Simulation summary

formula; symmetry; theory; cell volume per atom [Å³/atom]
InY4Te2S; I4/mmm, #139; PET-OMat-S (machine-learned potential); 27.7